According to r2SCAN+U, FeSbO2 (space group R-3m) has a field gradient Vzz (Fe) of -3.66 ×10²¹ V/m², a field gradient's asymmetry (Fe) of 0.00, a field gradient Vzz (Sb) of 25.0 ×10²¹ V/m², a field gradient's asymmetry (Sb) of 0.00, a quadrupole coupling size (Sb) of 329 MHz and a highest NQR line (Sb) of 98.6 MHz.

At the DFT (r2SCAN) level, Sr2CoScAsO3 (space group P4/nmm, #129) shows a field gradient Vzz (Co) of -3.75 ×10²¹ V/m², a field gradient's asymmetry (Co) of 0.00, a quadrupole coupling size (Co) of 38.1 MHz, a highest NQR line (Co) of 8.15 MHz, a field gradient Vzz (Sc) of 6.15 ×10²¹ V/m² and a field gradient's asymmetry (Sc) of 0.00.

At the DFT (r2SCAN) level, La5Mg4Cu (space group P4/mmm, #123) shows a field gradient Vzz (Cu) of -1.03 ×10²¹ V/m², a field gradient's asymmetry (Cu) of 0.00, a quadrupole coupling size (Cu) of 5.46 MHz and a highest NQR line (Cu) of 2.73 MHz.

At the DFT (r2SCAN) level, HoFe2B2 (space group I4/mmm, #139) shows a field gradient Vzz (Fe) of -1.23 ×10²¹ V/m², a field gradient's asymmetry (Fe) of 0.00, a field gradient Vzz (B) of 0.63 ×10²¹ V/m², a field gradient's asymmetry (B) of 0.00, a quadrupole coupling size (B) of 0.619 MHz and a highest NQR line (B) of 0.309 MHz.

According to DFT (r2SCAN), anticotunnite magnesium silicide has a field gradient Vzz (Si) of 0.97 ×10²¹ V/m² and a field gradient's asymmetry (Si) of 0.30.

At the DFT (r2SCAN) level, AgNiSe2 (space group R-3m, #166) shows a field gradient Vzz (Ag) of -1.59 ×10²¹ V/m², a field gradient's asymmetry (Ag) of 0.00, a field gradient Vzz (Ni) of 0.94 ×10²¹ V/m², a field gradient's asymmetry (Ni) of 0.00, a quadrupole coupling size (Ni) of 3.69 MHz and a highest NQR line (Ni) of 1.85 MHz.

At the DFT (r2SCAN) level, LaRu2Sb2 (space group P4/nmm) shows a field gradient Vzz (La) of 2.07 ×10²¹ V/m², a field gradient's asymmetry (La) of 0.00, a quadrupole coupling size (La) of 10.3 MHz and a highest NQR line (La) of 2.21 MHz.

At the r2SCAN+rVV10 level, C14H22I2N2O4PtS2 (space group P-1) shows a field gradient Vzz (N) of -3.66 ×10²¹ V/m², a field gradient's asymmetry (N) of 0.12, a quadrupole coupling size (N) of 1.81 MHz, a highest NQR line (N) of 1.41 MHz, a field gradient Vzz (S) of -20.0 ×10²¹ V/m² and a field gradient's asymmetry (S) of 0.41.

At the DFT (r2SCAN) level, Co3Ni2Rh2 (space group C2/m, #12) shows a field gradient Vzz (Ni) of -1.02 ×10²¹ V/m², a field gradient's asymmetry (Ni) of 0.59, a quadrupole coupling size (Ni) of 4.00 MHz, a highest NQR line (Ni) of 2.11 MHz, a field gradient Vzz (Rh) of 1.69 ×10²¹ V/m² and a field gradient's asymmetry (Rh) of 0.00.

According to DFT (r2SCAN), Sr6N3H2Cl (space group P-3m1) has a field gradient Vzz (H) of 0.022 ×10²¹ V/m², a field gradient's asymmetry (H) of 0.00, a quadrupole coupling size (H) of 0.0015 MHz, a highest NQR line (H) of 0.0011 MHz, a field gradient Vzz (Cl) of 2.10 ×10²¹ V/m² and a field gradient's asymmetry (Cl) of 0.00.

At the r2SCAN+rVV10 level, TlCeAlS4 (space group P21/m) shows a field gradient Vzz (Tl) of 5.80 ×10²¹ V/m², a field gradient's asymmetry (Tl) of 0.78, a field gradient Vzz (Al) of -1.38 ×10²¹ V/m², a field gradient's asymmetry (Al) of 0.18, a quadrupole coupling size (Al) of 4.88 MHz and a highest NQR line (Al) of 1.45 MHz.

At the DFT (r2SCAN) level, NiPd14Sb (space group Amm2) shows a field gradient Vzz (Ni) of -4.29 ×10²¹ V/m², a field gradient's asymmetry (Ni) of 0.42, a quadrupole coupling size (Ni) of 16.8 MHz, a highest NQR line (Ni) of 8.64 MHz, a field gradient Vzz (Sb) of -4.88 ×10²¹ V/m² and a field gradient's asymmetry (Sb) of 0.26.

At the DFT (r2SCAN) level, La2AuAl (space group P2_1/m, #11) shows a field gradient Vzz (Al) of 1.11 ×10²¹ V/m², a field gradient's asymmetry (Al) of 0.49, a quadrupole coupling size (Al) of 3.94 MHz and a highest NQR line (Al) of 1.13 MHz.

At the DFT (r2SCAN) level, LaPd4Ga8 (space group I4/mmm) shows a field gradient Vzz (La) of 6.88 ×10²¹ V/m², a field gradient's asymmetry (La) of 0.00, a quadrupole coupling size (La) of 34.3 MHz, a highest NQR line (La) of 7.34 MHz, a field gradient Vzz (Pd) of -3.67 ×10²¹ V/m² and a field gradient's asymmetry (Pd) of 0.18.

According to r2SCAN+U, CdAlCrO4 (space group P4_122, #91) has a field gradient Vzz (Cd) of 0.66 ×10²¹ V/m², a field gradient's asymmetry (Cd) of 0.61, a field gradient Vzz (Al) of -1.25 ×10²¹ V/m², a field gradient's asymmetry (Al) of 0.09, a quadrupole coupling size (Al) of 4.42 MHz and a highest NQR line (Al) of 1.33 MHz.

According to DFT (r2SCAN), ZrTaC (space group C2/m, #12) has a field gradient Vzz (Zr) of 3.31 ×10²¹ V/m², a field gradient's asymmetry (Zr) of 0.39, a quadrupole coupling size (Zr) of 14.1 MHz, a highest NQR line (Zr) of 4.12 MHz, a field gradient Vzz (Ta) of 7.66 ×10²¹ V/m² and a field gradient's asymmetry (Ta) of 0.58.

At the DFT (r2SCAN) level, Sr2AuGa3Al4 (space group P-4m2, #115) shows a field gradient Vzz (Sr) of -1.56 ×10²¹ V/m², a field gradient's asymmetry (Sr) of 0.64, a quadrupole coupling size (Sr) of 11.5 MHz and a highest NQR line (Sr) of 1.85 MHz.

According to DFT (r2SCAN), ZrNbAl6 (space group P4/mmm) has a field gradient Vzz (Zr) of -3.22 ×10²¹ V/m², a field gradient's asymmetry (Zr) of 0.00, a quadrupole coupling size (Zr) of 13.7 MHz, a highest NQR line (Zr) of 4.11 MHz, a field gradient Vzz (Nb) of -9.16 ×10²¹ V/m² and a field gradient's asymmetry (Nb) of 0.00.

At the r2SCAN+U level, Sr2UF8 (space group C2/m) shows a field gradient Vzz (Sr) of 4.72 ×10²¹ V/m², a field gradient's asymmetry (Sr) of 0.25, a quadrupole coupling size (Sr) of 34.8 MHz and a highest NQR line (Sr) of 5.78 MHz.

At the r2SCAN+rVV10 level, Cs3KAu2Bi2 (space group Pm, #6) shows a field gradient Vzz (K) of 0.32 ×10²¹ V/m², a field gradient's asymmetry (K) of 0.06, a quadrupole coupling size (K) of 0.468 MHz and a highest NQR line (K) of 0.234 MHz.

At the r2SCAN+rVV10 level, K2TlCuCl4 (space group Cmcm, #63) shows a field gradient Vzz (K) of 1.15 ×10²¹ V/m², a field gradient's asymmetry (K) of 0.86, a quadrupole coupling size (K) of 1.67 MHz, a highest NQR line (K) of 0.934 MHz, a field gradient Vzz (Tl) of 2.47 ×10²¹ V/m² and a field gradient's asymmetry (Tl) of 0.37.

At the DFT (r2SCAN) level, Zr2WAl3 (space group R-3m, #166) shows a field gradient Vzz (Al) of -3.30 ×10²¹ V/m², a field gradient's asymmetry (Al) of 0.01, a quadrupole coupling size (Al) of 11.7 MHz and a highest NQR line (Al) of 3.51 MHz.

According to DFT (r2SCAN), YZn2Al3 (space group C2/m, #12) has a field gradient Vzz (Y) of 1.75 ×10²¹ V/m² and a field gradient's asymmetry (Y) of 0.63.

At the r2SCAN+rVV10 level, GaSiTe (space group R-3m, #166) shows a field gradient Vzz (Te) of -13.9 ×10²¹ V/m² and a field gradient's asymmetry (Te) of 0.00.

According to r2SCAN+rVV10, K2MnP2S7 (space group P-1, #2) has a field gradient Vzz (Mn) of 1.16 ×10²¹ V/m², a field gradient's asymmetry (Mn) of 0.96, a quadrupole coupling size (Mn) of 9.28 MHz and a highest NQR line (Mn) of 2.47 MHz.

At the r2SCAN+rVV10 level, K4Na3AgCl8 (space group R-3m, #166) shows a field gradient Vzz (Na) of 0.29 ×10²¹ V/m², a field gradient's asymmetry (Na) of 0.08, a quadrupole coupling size (Na) of 0.739 MHz, a highest NQR line (Na) of 0.370 MHz, a field gradient Vzz (Ag) of 1.89 ×10²¹ V/m² and a field gradient's asymmetry (Ag) of 0.00.

According to DFT (r2SCAN), hexagonal close-packed palladium has a field gradient Vzz (Pd) of -1.83 ×10²¹ V/m², a field gradient's asymmetry (Pd) of 0.00, a quadrupole coupling size (Pd) of 29.2 MHz and a highest NQR line (Pd) of 8.76 MHz.

At the DFT (r2SCAN) level, Cr2MnNi9 (space group P4/mmm) shows a field gradient Vzz (Cr) of 0.38 ×10²¹ V/m², a field gradient's asymmetry (Cr) of 0.00, a quadrupole coupling size (Cr) of 1.38 MHz, a highest NQR line (Cr) of 0.689 MHz, a field gradient Vzz (Mn) of 0.24 ×10²¹ V/m² and a field gradient's asymmetry (Mn) of 0.00.

According to DFT (r2SCAN), RuZnSn4 (space group I4/mcm, #140) has a field gradient Vzz (Ru) of 0.37 ×10²¹ V/m², a field gradient's asymmetry (Ru) of 0.00, a quadrupole coupling size (Ru) of 4.12 MHz, a highest NQR line (Ru) of 1.24 MHz, a field gradient Vzz (Zn) of -7.42 ×10²¹ V/m² and a field gradient's asymmetry (Zn) of 0.00.

According to DFT (r2SCAN), TiMo2AlC2 (space group P6_3/mmc, #194) has a field gradient Vzz (C) of -0.49 ×10²¹ V/m² and a field gradient's asymmetry (C) of 0.00.

According to DFT (r2SCAN), PdInGa4 (space group I4/mcm, #140) has a field gradient Vzz (Pd) of 1.81 ×10²¹ V/m², a field gradient's asymmetry (Pd) of 0.00, a quadrupole coupling size (Pd) of 29.0 MHz, a highest NQR line (Pd) of 8.69 MHz, a field gradient Vzz (In) of -14.7 ×10²¹ V/m² and a field gradient's asymmetry (In) of 0.00.

At the r2SCAN+rVV10 level, Fr2Zn2Se3 (space group C2/m, #12) shows a field gradient Vzz (Fr) of -23.1 ×10²¹ V/m², a field gradient's asymmetry (Fr) of 0.52, a field gradient Vzz (Zn) of 1.38 ×10²¹ V/m², a field gradient's asymmetry (Zn) of 0.68, a quadrupole coupling size (Zn) of 4.06 MHz and a highest NQR line (Zn) of 1.13 MHz.